r2SCAN run on Y₃Co₈Ni (#166) finished: mean Bader charge (Y) = 1.56 e, mean Bader charge (Co) = -0.48 e, mean Bader charge (Ni) = -0.84 e
r2SCAN run on CmHSe (#187) finished: formation energy = -1.55 eV per atom
r2SCAN shifted to the HSE06 gap run on Ag₂InF₅ (#62) finished: refractive index at 589 nm (along a) = 1.69, refractive index at 589 nm (along b) = 1.70, refractive index at 589 nm (along c) = 1.70
r2SCAN shifted to the HSE06 gap run on FrSm(SeO₄)₂ (#147) finished: refractive index at 589 nm (across c) = 1.63, refractive index at 589 nm (along c) = 1.65